DFT results

lonsdaleite (carbon) [P63/mmc, No. 194], at 4 GPa
functional: GFN1-xTB (tight binding)
average electron effective mass: 0.51 mₑ
expt.: C (diamond, Fd-3m) at ambient pressure: electron mass = 0.386 m_e (single crystal, conductivity, time-resolved cyclotron resonance)

elpasolite dicesium sodium yttrium hexachloride, on the lattice of Cs2NaLaCl6
functional: PBEsol
average electron effective mass: 1.60 mₑ

strontium tin titanium oxide SrSnTi2O6 [I-42m, No. 121]
functional: PBE
remark: doubtful
average electron effective mass: 0.70 mₑ

CsGeBrI2 [Cm, No. 8]
functional: PBE
average electron effective mass: 0.32 mₑ

sodium zinc vanadium oxide NaZnVO4 [Cmcm, No. 63]
functional: LAK
remark: doubtful
average electron effective mass: 3.78 mₑ

CdZnSi2O6 [R3, No. 146]
functional: r²SCAN
average electron effective mass: 0.34 mₑ

cubic SrTiO3 [Pm-3m], -1.5% biaxial strain in the (111) plane
functional: GLLB-SC
average electron effective mass: 0.72 mₑ
expt.: SrTiO3 (Pm-3m): electron mass = 1.3 m_e (density-of-states, degenerate n-type, Schottky barrier tunnelling)

strontium scandium tantalum oxide Sr2ScTaO6 [Amm2, No. 38], +3.6% shear strain between [001] and [100]
functional: PBEsol
remark: doubtful: the cell may not be fully relaxed
average electron effective mass: 0.44 mₑ

cesium sodium aluminum chloride Cs2NaAlCl6 [Fm-3m, No. 225], -3% biaxial strain in the (001) plane, other dimensions held
functional: PBE+D3(BJ)
average electron effective mass: 0.44 mₑ

SrFCl [P4/nmm], on the lattice of BaFCl
functional: optB88-vdW
average electron effective mass: 0.40 mₑ

beryllium magnesium oxide Be3MgO4 [I-42m, No. 121]
functional: PBE
average electron effective mass: 0.47 mₑ

sodium lithium niobium oxide NaLiNb2O6 [R3, No. 146]
functional: revPBE
average electron effective mass: 1.55 mₑ